Simulation summary

Ba2N [C2/m]
functional: r²SCAN+rVV10
magnetization M: 0.0 μB per atom

monoclinic Ba₄PSb [C2/c]
functional: r²SCAN+rVV10
magnetization M: 0.0 μB per atom